First-principles data

Calculations on carbon in an interstitial position (C$_\text{i}$) in monoclinic O$_{2}$Zr (total spin moment of 1 μB in the -1 charge state and 0 μB in the -2 charge state, with a metastable structure in the -1 charge state) with hybrid DFT (HSE06) (remark: one charge is never the lowest (negative U); the host also self-traps holes; such values missed their lab check) yield a PL band width W(0 K) for hole capture by the -2 state of 0.54 eV.
With hybrid DFT (HSE06), we obtain for molybdenum in an interstitial position (Mo$_\text{i}$) in sapphire (Al$_{2}$O$_{3}$) (net magnetization 2 μB (q = +2), 1 μB (q = +1)) (remark: such values missed their lab check) a luminescence band width at 0 K for capture of an electron by the defect with charge +2 of 0.74 eV and a PL band width W(0 K) for hole capture by the +1 state of 0.75 eV.
With hybrid DFT (HSE06), we obtain for bismuth at the lanthanum position (BiLa) in hexagonal La$_{2}$O$_{3}$ (P-3m1) (total spin moment of 0 μB in the 0 charge state and 1 μB in the -1 charge state, with a metastable structure in the 0 charge state) (remark: one charge is never the lowest (negative U); the host also self-traps holes; such values missed their lab check) a PL band width W(0 K) for hole capture by the -1 state of 0.45 eV.
With HISS, we obtain for interstitial W in monoclinic HfO2 (P21/c) (net spin 0 μB at charge +4 and 1 μB at charge +3) (remark: the spin is unsure; a lower electronic state was found; an unsure charge correction; the host also self-traps holes; such values missed their lab check) a PL band width W(0 K) for hole capture by the +3 state of 0.52 eV.